Simulation summary

## bare Cu(111) surface relative to amorphous SiO₂ with 4.1 OH nm⁻², initial uptake of bis(cyclopentadienyl)cobalt after the inhibitor acetylacetone (enol) (100 Pa; a full layer wherever it stays), partial pressure of the precursor: 10 Pa
transition-state theory on rev-vdW-DF2//r2SCAN+rVV10 (no better than guessing on published processes) results
remark: this method missed its lab check on sticking probabilities; first steps on ideal surfaces, not a film's selectivity; one patch of a glass that a learned potential made; the slab has a lower form; this approach missed its lab check on selectivity; uptake on Cu(111) is rough
log10 of the uptake rate ratio of Cu(111) to SiO₂ at 150 °C: 6.7
log10 of the uptake rate ratio of Cu(111) to SiO₂ at 250 °C: 4.2
log10 of the uptake rate ratio of Cu(111) to SiO₂ at 350 °C: 2.6